First-principles data

Calculations on the ligand transfer F* + Zn(C2H5)2 → C2H5* + ZnF(C2H5), which hands C2H5 to a top Al atom (originally bonded to 5 F) on α-AlF3(01-12) at its fivefold site (1.92 nm² cell) with ωB97M-V//r2SCAN+rVV10 (remark: r2SCAN+rVV10 missed its lab check on barriers; a lower path may exist; the product has a lower form) yield an overall barrier including desorption (largest rise from any state to a later one) of 3.02 eV.